Calculations on Y2Si2O7 (P21/m) with DFT (PBE) (remark: doubtful: it includes the strain energy of another functional's geometry) yield an energy difference ΔE with respect to the C2/m phase of 10.92 meV per atom.